First-principles data

compound; system; method; remark; result
elementary step *Mo((CH3)3CN)(N(CH3)2) → *Mo(N(CH3)2) + *(CH3)3CN over Mo(321); -; RPBE//rev-vdW-DF2; a ligand is bound by another atom than usual; activation energy from the adsorbed reactant 0.58 eV
the reaction Ru(C2H5)Cp(CO)2* → RuCp(CO)2* + C2H5* on Ru(0001) precovered with 5.0 O per nm²; 1.59 nm² cell; optB88-vdW//rev-vdW-DF2; the same calculation in rev-vdW-DF2 missed its lab check on clean surfaces' barriers; "activation energy from the adsorbed reactant 0.82 eV; E_a,app (from the gas-phase reactant) -1.28 eV; ΔE_a,app (covered − clean), with gas-phase reference states 0.88 eV"